DFT results

SCAN gives the (110) surface of WGeSi in I4mm (11.6 Å film) (remark: doubtful: it includes the strain energy of another functional's geometry) a surface energy γ of 2.3 J m⁻².

r²SCAN gives CdSnTe3 in R3m a density of electronic states g(E) within roughly 0.4 eV on either side of the Fermi level of 0.542 states/eV per atom.

GGA-PBEsol gives a (0 1 0) slab of CsRbSiBrI₅ in Imm2 (7.9 Å film) an average distance from each atom to its closest neighbor of 2.841 Å, a slab thickness between the outermost nuclei of 7.501 Å and a shortest interatomic contact of 2.411 Å.

GGA-PBE gives Hf₄AlN₃ in P6₃/mmc a density of electronic states g(E) within roughly 0.4 eV on either side of the Fermi level of 0.217 states/eV per atom.

PET-MAD-S 1.6 (machine-learned potential) gives a neutral Ga-on-S antisite in Ga4Se3S in P3m1 (32-atom cell, from the pure elements) (remark: doubtful: it includes the strain energy of another functional's geometry) an E_f of 3.4 eV.

MACE-MPA-0 (machine-learned potential) predicts that the (010) surface of InAlN2 in Pmc21 (17.3 Å film) has a surface energy γ of 1.4 J m⁻².

DFT-LDA gives an atomically thin sheet of TaWTe₂S₂ a density of electronic states g(E) within roughly 0.4 eV on either side of the Fermi level of 0.531 states/eV per atom.

GGA-PBEsol gives a (0 0 1) slab of ε-iron monosilicide (6.6 Å film) a largest local spin magnetic moment μ_spin of 1.568 Bohr magnetons.

MACE-MPA-0 (machine-learned potential) gives Nb₃As₃I₂Br in Cm a cell volume per atom of 28 Å³ per atom.

r²SCAN predicts that a thin film exposing the (0001) face of TaMo₄ (about 14 Å thick ({111} on the underlying cubic axes), with Nb for the outermost Mo) has a workfunction of 3.5 eV.

GGA-PBE gives thallium-site lead in tetragonal thallium indium ditelluride (1 in 8) (remark: doubtful) a substitutional energy of 0.8 eV.

LAK gives tungsten-site tantalum in δ-tungsten mononitride (1 in 18) a density of electronic states g(E) within roughly 0.4 eV on either side of the Fermi level of 0.501 states/eV per atom.

PET-OMAD-S (machine-learned potential) gives ordered Ge₀.₂₅Si₀.₇₅ in Pmc2₁ a formation energy of 0.0 eV per atom.

GGA-PBE predicts that a (112̄0) slab of wurtzite Si₀.₅Ge₀.₅ (3.9 Å film, hydrogen-capped) has a centre-to-centre vertical distance between the film's highest and lowest atoms other than hydrogen of 1.920 Å and a minimum pair distance r_min (H atoms omitted) of 2.402 Å.

DFT-LDA predicts that a (1 0 0) slab of Bi₂Se₃ (bismuth triselenide) in Pnma (17.5 Å film) has a surface energy γ of 0.2 J m⁻².

PET-OMAD-S+D3(BJ) (machine-learned potential) gives an atomically thin sheet of Sb₂S₃ (antimony(III) sulfide) in R3̄m (1 layer) a cleaving energy of 0.6 J m⁻².

r²SCAN predicts that a (1 0 0) slab of KLaHf₂O₆ in Imm2 (8.8 Å film) (remark: doubtful: the cells may differ in a second way, such as a distortion that only some of them made, so their differences needn't come from the stated change) has an ionization potential of 6.4 eV.

GGA-PBE predicts that tellurium-site iodine (next to 2 Mn and 2 Zn) in MnZn₂Te₃ in Cm (1 in 18) has a calculated widest DOS gap near the Fermi level EF of 1.199 eV and a calculated E_gap (HOMO-LUMO) of 0.000 eV.

GGA-PBEsol gives a (112̄0) slab of ordered Mg₀.₅Zn₀.₅O in P3m1 (8.2 Å film) an ionization potential of 5.6 eV.

PET-OMAD-S (machine-learned potential) predicts that SnPbSi₄Ge₆ in C222 has a Hill shear modulus of 28.84 GPa, a Hill Young's modulus EH of 75.01 GPa, an ω_max(Γ) of the simulation cell of 372.0 1/cm and a ΔH_mix relative to SnSi₂Ge₃ (I4̄m2) and PbSi₂Ge₃ (I4̄m2) of 0.754 meV per atom.

GGA-PBEsol predicts that MoCrAl in I4mm has a cell volume per atom of 14 Å³ per atom.

GGA-PBE gives a neutral yttrium-site vacancy (site 2 of 2) in Y₄AsO₄Cl in P2/m (30-atom cell) an average nearest-neighbor outward relaxation at the defect site of 0.327 Å and a max. displacement of host atoms of 0.764 Å.

DFT-LDA predicts that ZrNBr (zirconium nitride bromide) in Pmmn (remark: doubtful) has an effective mass of electrons of 0.42 m₀.

PBE+D3(BJ) gives a sheet of WSTe in R3m (2 layers) (remark: doubtful) an ionization potential of 5.7 eV.

GGA-PBEsol predicts that a neutral phosphorus-site vacancy in SrMn₂P₂ in P3̄m1 (30-atom cell) has an average nearest-neighbor outward relaxation at the defect site of -0.045 Å and a max. displacement of host atoms of 0.051 Å.

PBE+D3(BJ) gives a neutral copper-on-mercury antisite in stannite Cu₂HgSiTe₄ (32-atom cell, from the pure elements) (remark: doubtful: it includes the strain energy of another functional's geometry) an E_f of 0.7 eV.

GGA-PBE predicts that a (112̄0) slab of ordered Mg₀.₂₅Zn₀.₇₅S₀.₅Te₀.₅ in P3m1 (4.2 Å film) has an EA of 3.0 eV.

PBE+D3 gives a neutral Ga interstitial in In2Ga4Sb3As3 in P3m1 (36-atom cell, from the pure elements) (remark: doubtful: it includes the strain energy of another functional's geometry) an E_f of 1.3 eV.

r²SCAN predicts that a neutral aluminum-site vacancy in ThAl₂ in P6/mmm (36-atom cell) has an average nearest-neighbor outward relaxation at the defect site of -0.150 Å and a max. displacement of host atoms of 0.150 Å.

DFT-LDA predicts that an atomically thin sheet of 1T-tin(IV) selenide (2 layers) has an EA of 5.6 eV. Experimentally, SnSe2 (P-3m1) has an electron affinity of 5.18 eV (n-type).

GGA-PBE gives selenium-site tellurium in ordered PbS₀.₅Se₀.₅ in R3̄m (1 in 7) a length of lattice vector a of 4.338 Å, a c lattice constant of 21.30 Å, a mean dopant–neighbour distance over the 6 closest atoms of 3.200 Å and a relative change in volume per atom of 1.242 %.

GGA-PBE gives a (112̄0) slab of GaAlO₃ in R3c (7.3 Å film) (remark: doubtful: it includes the strain energy of another functional's geometry) a surface energy γ of 1.7 J m⁻².